Relaxed structures from a DFT study of the step O-HfCl3* + iPrOH → O-HfCl2(OiPr)* + HCl (earlier: HfCl4 binds at O-H and loses Cl as HCl) on α-cristobalite SiO2(101) with 4.9 single silanols per nm²

They can include metastable forms, forms that only their symmetry keeps from distorting, and reference structures, such as a clean host or a free molecule. Many lattices were held, and may come from another functional. Learned potentials proposed many of the starting structures, and made any amorphous part.

A slab (3 C, 2 Cl, 22 H, 1 Hf, 65 O and 32 Si atoms), relaxed in r2SCAN+rVV10 with the first 40 atoms held:
125
Lattice="12.8567 0 0 -2.0524 12.6918 0 0 0 22" pbc="T T F"
H 7.08 2.814 4.75
H 3.353 5.987 4.75
H -0.375 9.16 4.75
H 8.755 12.333 4.75
H 1.73 0.184 5.224
H 10.859 3.357 5.224
H 7.132 6.53 5.224
H 3.405 9.703 5.224
O 5.86 1.102 6.082
Si 6.589 2.542 6.105
O 2.133 4.275 6.082
Si 2.862 5.715 6.105
O 11.262 7.448 6.082
Si -0.866 8.888 6.105
O 7.535 10.621 6.082
Si 8.264 12.061 6.105
O 9.266 0.518 6.524
O 5.539 3.691 6.524
O 1.812 6.864 6.524
O 10.942 10.037 6.524
Si 2.254 0.294 6.593
O 0 2.816 6.648
Si 11.383 3.467 6.593
O 9.129 5.989 6.648
Si 7.656 6.64 6.593
O 5.402 9.162 6.648
Si 3.929 9.813 6.593
O 1.675 12.335 6.648
O 2.383 1.84 7.04
O 11.512 5.013 7.04
O 7.785 8.186 7.04
O 4.058 11.358 7.04
Si 5.232 0.017 7.095
Si 1.505 3.19 7.095
Si 10.634 6.363 7.095
Si 6.907 9.536 7.095
O 7.806 2.577 7.164
O 4.078 5.75 7.164
O 0.351 8.923 7.164
O 9.48 12.096 7.164
Si 9.106 1.718 7.608
O 10.409 2.673 7.617
Si 5.378 4.895 7.606
O 6.683 5.847 7.616
Si 1.645 8.062 7.595
O 2.952 9.016 7.619
Si 10.783 11.239 7.603
O -0.774 12.198 7.614
O 5.237 0.666 8.577
O 1.533 3.836 8.569
O 10.646 7.001 8.576
O 6.96 10.167 8.579
O 8.916 1.148 9.114
O 5.18 4.359 9.12
O 1.401 7.445 9.066
O 10.614 10.662 9.101
Si 4.576 0.409 10.025
O 0.059 2.163 9.962
Si 0.848 3.578 10
O 9.233 5.321 10.015
Si 9.998 6.752 10.031
O 5.512 8.475 9.962
Si 6.309 9.886 10.022
O 1.742 11.683 9.976
O -0.173 4.781 10.334
O 5.27 11.085 10.349
O 3.579 1.613 10.419
O 8.976 7.952 10.382
Si 1.917 7.644 10.583
Si -1.76 10.88 10.634
Si 9.394 1.34 10.654
Si 5.659 4.554 10.657
O 3.393 7.007 10.749
O 10.872 0.741 10.894
O 7.129 3.935 10.873
O 2.068 9.211 10.929
O -0.294 10.254 10.894
O -1.639 12.451 10.997
O 5.765 0.39 11.13
Si 12.422 1.126 11.115
O 9.482 2.899 11.058
O 2.001 3.588 11.13
Si 8.674 4.296 11.149
O 5.764 6.108 11.101
O 11.174 6.783 11.14
Si 4.902 7.474 11.08
Si 1.268 10.605 11.098
O 7.442 9.898 11.171
Si 3.335 2.771 11.535
Si -0.384 5.893 11.497
Si 8.8 9.08 11.543
Si 5.031 12.225 11.462
O 8.355 0.513 11.595
O 4.611 3.76 11.599
O 0.904 6.874 11.582
O 10.03 10.127 11.578
O 5.03 8.331 12.461
O 1.655 11.213 12.537
O -0.202 1.823 12.573
O 8.846 4.986 12.612
H 0.7 1.776 12.924
O -0.724 5.162 12.909
H 5.031 10.515 12.925
O 4.67 11.419 12.878
O 2.969 2.148 12.987
H -0.395 4.264 13.037
H 9.747 5.043 12.959
O 8.705 8.414 13.01
H 8.368 7.515 13.077
H 4.551 8.092 13.263
H 3.7 1.875 13.568
H -0.957 12.001 13.713
H -0.895 10.312 14.249
Hf 2.65 11.512 14.17
Cl 5.514 1.055 14.508
C -1.105 11.335 14.569
H 10.703 11.391 14.871
Cl 3.616 9.527 15.078
H 1.747 1.176 15.337
O 1.157 11.637 15.299
C -0.198 11.75 15.712
C 1.604 0.482 16.172
H 0.581 0.588 16.54
H -0.327 11.062 16.557
H 2.294 0.759 16.971

A slab (3 C, 2 Cl, 22 H, 1 Hf, 65 O and 32 Si atoms), relaxed in rev-vdW-DF2 with the first 40 atoms held:
125
Lattice="12.8567 0 0 -2.0524 12.6918 0 0 0 22" pbc="T T F"
H 7.08 2.814 4.75
H 3.353 5.987 4.75
H -0.375 9.16 4.75
H 8.755 12.333 4.75
H 1.73 0.184 5.224
H 10.859 3.357 5.224
H 7.132 6.53 5.224
H 3.405 9.703 5.224
O 5.86 1.102 6.082
Si 6.589 2.542 6.105
O 2.133 4.275 6.082
Si 2.862 5.715 6.105
O 11.262 7.448 6.082
Si -0.866 8.888 6.105
O 7.535 10.621 6.082
Si 8.264 12.061 6.105
O 9.266 0.518 6.524
O 5.539 3.691 6.524
O 1.812 6.864 6.524
O 10.942 10.037 6.524
Si 2.254 0.294 6.593
O 0 2.816 6.648
Si 11.383 3.467 6.593
O 9.129 5.989 6.648
Si 7.656 6.64 6.593
O 5.402 9.162 6.648
Si 3.929 9.813 6.593
O 1.675 12.335 6.648
O 2.383 1.84 7.04
O 11.512 5.013 7.04
O 7.785 8.186 7.04
O 4.058 11.358 7.04
Si 5.232 0.017 7.095
Si 1.505 3.19 7.095
Si 10.634 6.363 7.095
Si 6.907 9.536 7.095
O 7.806 2.577 7.164
O 4.078 5.75 7.164
O 0.351 8.923 7.164
O 9.48 12.096 7.164
Si 9.107 1.713 7.631
O 10.418 2.674 7.649
Si 5.379 4.891 7.629
O 6.693 5.848 7.648
Si 1.646 8.057 7.618
Si 10.783 11.234 7.624
O -0.764 12.197 7.647
O 2.962 9.016 7.651
O 5.236 0.672 8.591
O 1.535 3.847 8.58
O 10.649 7.014 8.586
O 6.964 10.175 8.592
O 8.905 1.133 9.145
O 1.386 7.431 9.097
O 10.59 10.646 9.129
O 5.171 4.344 9.151
Si 4.566 0.411 10.049
O 0.068 2.139 9.98
Si 0.839 3.579 10.017
O 9.235 5.303 10.026
Si 9.988 6.755 10.046
O 5.506 8.464 9.983
Si 6.299 9.891 10.042
O 1.743 11.664 10.004
O -0.212 4.775 10.345
O 3.543 1.614 10.436
O 8.94 7.949 10.395
O 5.237 11.091 10.358
Si 1.923 7.617 10.623
Si 9.406 1.317 10.694
Si 5.669 4.534 10.698
Si 11.099 10.85 10.669
O 3.401 6.95 10.777
O 10.886 0.688 10.925
O 7.143 3.887 10.908
O -0.291 10.185 10.903
O 2.108 9.19 10.984
O -1.594 12.427 11.05
O 9.529 2.884 11.109
Si 4.909 7.457 11.12
Si 1.271 10.58 11.138
O 5.752 0.418 11.177
Si 12.441 1.103 11.155
O 1.989 3.622 11.168
Si 8.692 4.281 11.187
O 5.805 6.097 11.153
O 11.162 6.809 11.176
O 7.425 9.921 11.215
Si -0.407 5.882 11.534
Si 5.013 12.22 11.505
Si 3.317 2.771 11.576
O 0.906 6.85 11.641
Si 8.776 9.067 11.586
O 10.027 10.11 11.638
O 8.358 0.5 11.656
O 4.616 3.748 11.66
O 5.018 8.335 12.507
O -0.191 1.821 12.62
O 1.618 11.201 12.594
O 8.865 4.993 12.655
O -0.782 5.133 12.946
H 4.99 10.468 12.94
O 4.639 11.391 12.919
H 0.725 1.781 12.97
O 2.927 2.14 13.034
H 9.779 5.021 13.006
H -0.454 4.222 13.065
H 8.415 7.432 13.09
O 8.658 8.375 13.054
H 4.556 8.069 13.323
H 3.663 1.848 13.619
H -1.092 11.89 13.86
Hf 2.609 11.48 14.245
H -0.952 10.198 14.421
Cl 5.468 1.031 14.586
C -1.181 11.228 14.737
H 10.631 11.256 15.087
Cl 3.586 9.492 15.156
H 1.637 1.118 15.442
O 1.111 11.595 15.38
C -0.237 11.687 15.841
C 1.547 0.424 16.295
H 0.529 0.509 16.706
H -0.319 11.004 16.708
H 2.265 0.73 17.069

A slab (3 C, 2 Cl, 22 H, 1 Hf, 65 O and 32 Si atoms), relaxed in PBEsol with the first 40 atoms held:
125
Lattice="12.8567 0 0 -2.0524 12.6918 0 0 0 22" pbc="T T F"
H 7.08 2.814 4.75
H 3.353 5.987 4.75
H -0.375 9.16 4.75
H 8.755 12.333 4.75
H 1.73 0.184 5.224
H 10.859 3.357 5.224
H 7.132 6.53 5.224
H 3.405 9.703 5.224
O 5.86 1.102 6.082
Si 6.589 2.542 6.105
O 2.133 4.275 6.082
Si 2.862 5.715 6.105
O 11.262 7.448 6.082
Si -0.866 8.888 6.105
O 7.535 10.621 6.082
Si 8.264 12.061 6.105
O 9.266 0.518 6.524
O 5.539 3.691 6.524
O 1.812 6.864 6.524
O 10.942 10.037 6.524
Si 2.254 0.294 6.593
O 0 2.816 6.648
Si 11.383 3.467 6.593
O 9.129 5.989 6.648
Si 7.656 6.64 6.593
O 5.402 9.162 6.648
Si 3.929 9.813 6.593
O 1.675 12.335 6.648
O 2.383 1.84 7.04
O 11.512 5.013 7.04
O 7.785 8.186 7.04
O 4.058 11.358 7.04
Si 5.232 0.017 7.095
Si 1.505 3.19 7.095
Si 10.634 6.363 7.095
Si 6.907 9.536 7.095
O 7.806 2.577 7.164
O 4.078 5.75 7.164
O 0.351 8.923 7.164
O 9.48 12.096 7.164
Si 9.109 1.716 7.627
O 10.416 2.674 7.637
Si 5.382 4.895 7.626
O 6.692 5.848 7.634
Si 1.647 8.06 7.612
O 2.959 9.017 7.639
Si 10.785 11.237 7.619
O -0.766 12.197 7.635
O 5.223 0.644 8.598
O 1.538 3.835 8.58
O 10.655 7.004 8.584
O 6.966 10.165 8.59
O 8.921 1.158 9.149
O 1.39 7.451 9.095
O 10.601 10.674 9.13
O 5.194 4.389 9.163
O 0.062 2.143 9.98
Si 0.841 3.573 10.013
O 9.215 5.313 10.012
Si 9.984 6.75 10.035
O 5.473 8.482 9.965
Si 6.296 9.886 10.035
Si 4.566 0.413 10.064
O 1.71 11.691 10.067
O -0.205 4.773 10.327
O 5.258 11.102 10.347
O 3.581 1.645 10.439
O 8.952 7.955 10.368
Si 1.888 7.641 10.629
Si 9.385 1.351 10.705
Si 5.647 4.599 10.719
Si 11.066 10.878 10.681
O 3.368 7.001 10.809
O 10.868 0.761 10.979
O 7.118 3.979 10.984
O 2.044 9.209 11.003
O -0.329 10.231 10.954
O 9.465 2.912 11.129
Si 4.871 7.518 11.131
O -1.65 12.447 11.078
O 5.76 0.408 11.175
Si 12.429 1.143 11.178
O 1.984 3.617 11.163
Si 8.68 4.331 11.207
O 5.753 6.156 11.188
O 11.149 6.791 11.168
O 7.411 9.891 11.211
Si 1.231 10.603 11.188
Si -0.418 5.868 11.515
Si 5.02 12.216 11.498
Si 3.322 2.791 11.574
O 0.876 6.85 11.63
Si 8.769 9.049 11.57
O 9.992 10.119 11.623
O 8.349 0.508 11.652
O 4.592 3.798 11.659
O 4.987 8.445 12.479
O -0.155 1.882 12.621
O 8.94 5.064 12.65
O 1.594 11.18 12.657
H 4.952 10.409 12.845
H 0.778 1.853 12.929
O -0.802 5.101 12.913
H 9.88 5.067 12.94
O 4.65 11.357 12.894
O 2.932 2.16 13.026
H -0.494 4.174 12.995
H 8.556 7.356 13.021
O 8.649 8.328 13.017
H 4.527 8.24 13.32
H 3.668 1.81 13.585
Hf 2.691 11.439 14.231
Cl 5.464 1.016 14.503
H -1.269 11.844 14.964
Cl 3.691 9.436 15.084
H -0.914 10.128 15.324
O 1.339 11.512 15.525
C -1.011 11.132 15.767
H 1.999 0.992 16.274
H 11.013 11.112 16.489
C 0.273 11.553 16.454
C 2.24 0.251 17.056
H 0.52 10.823 17.253
H 3.194 0.539 17.527
H 1.447 0.288 17.822
